Crystal; Symmetry; Case; Functional; Remark; Result
orthorhombic plutonium aluminum silicide (Pu2Al3Si4); Cmce; -; DFT-r2SCAN; -; "shear modulus 59 GPa; Young's modulus 145 GPa"
α-Ga4GeO8; -; -; DFT-HSE06; -; theoretical band gap 4.25 eV
orthorhombic strontium tin oxide (SrSnO2); Pmmn; -; DD-r²SCANH with spin-orbit coupling; -; theoretical band gap 2.36 eV
BiZr4Te3; Pmmn; -; r²SCAN+D4; -; formation energy -0.90 eV/atom
AgIn5S8; F-43m; -; the study of doping limits (r²SCAN+rVV10, against HSE06's band edges); -; "n-type doping limit below the conduction-band bottom -0.71 eV; p-type doping limit above the valence-band top 0.70 eV"
V5Sn; Cmmm; -; DFT-r2SCAN; -; "density 7.06 g/cm³; energy above competing phases 37 meV/atom; cohesive energy 4.50 eV/atom; states at Fermi level 0.92 per eV per atom"
Ti4BN2; Cmcm; (130) surface; DFT-r2SCAN; on (130), next to B and Ti; energy of H2's fragments side by side in r2SCAN -2.43 eV
orthorhombic LaFeO3; Pnma; ion: H, by: interstitial, directions: 3; a learned potential (on structures that it relaxed and DFT didn't); -; migration barrier for interstitial H in all three directions, by a learned potential 0.50 eV
Sc2Tc; I4/mmm; -; DFT-r2SCAN; -; formation energy -0.20 eV/atom
TaWB; Fmmm; (001) surface; DFT-r2SCAN; -; work function 5.07 eV
tetragonal barium zinc nitride (Ba2ZnN2); I4/mmm; -; r²SCANh; -; magnetic moment 0.00 μB/atom
orthorhombic nickel titanium oxide (NiTi2O5); Cmcm; -; r²SCAN+U; -; formation energy -2.75 eV/atom
orthorhombic magnesium mercury selenide (MgHgSe2); Pmn2_1; neutral point defect Vac_{Se}; r²SCAN+rVV10; -; change of the net moment by a vacancy 0.00 μB
orthorhombic gadolinium yttrium gallium oxide (GdYGa2O6); Pmc2_1; -; DFT-HSE06; -; "theoretical least direct gap 5.76 eV; theoretical band gap with spin-orbit coupling 5.76 eV"
tetragonal yttrium silicide (YSi3); I4/mmm; (100) facet; DFT-r2SCAN; -; surface energy 0.79 J/m2
tetragonal Cu3GeSe4; I-42m; -; DFT-r2SCAN; -; volume 21.1 Å³/atom